First-principles data

[r2SCAN] zinc monouranate (ZnUO4) (P2/c): B_0 = 94 GPa
[r2SCAN] Lu2Ru (I4/mmm), (001) facet: surface energy γ = 0.78 J m-2